{"formula": "aluminum-assisted abstraction RuCl2(CO)3* + Al* → RuCl(CO)3* + AlCl* on Ru(0001) precovered with 13.2 Al per nm²", "case": "1.59 nm² surface supercell", "xc": "harmonic transition-state theory on RPBE//rev-vdW-DF2", "remark": "an adsorbed state may be short-lived; it may split as it lands; the surface itself rearranges; the search may have missed a lower arrangement of the layer; only an estimate, as no saddle converged; may be too fast, as any rise to the separated fragments isn't counted", "log10 of the forward rate constant in s⁻¹ (200 °C, per site at unit coverages)": 13.0, "log10 of the forward rate constant in s⁻¹ (300 °C, per site at unit coverages)": 13.1, "log10 of the forward rate constant in s⁻¹ (400 °C, per site at unit coverages)": 13.1}